Formula	Symmetry	Theory	Bulk modulus K [GPa]
Cs2 F6 Mn1 Na1	I4/mmm	r2SCAN+U	41
DyBO3	Ama2	r2SCAN+rVV10	126